DFT results

With r2SCAN+rVV10 shifted to the HSE06 gap, we obtain for Cs4Re6Se13 (C2/c) a calculated absorption threshold measured from the band-gap energy of 0.29 eV, a direct absorption onset at α = 10 μm⁻¹ of 2.77 eV, an α at 589 nm (direct transitions only) of 0.51 per μm and an ideal solar conversion efficiency of a 0.5 micron thick PV cell without phonon-assisted absorption of 16.9 %.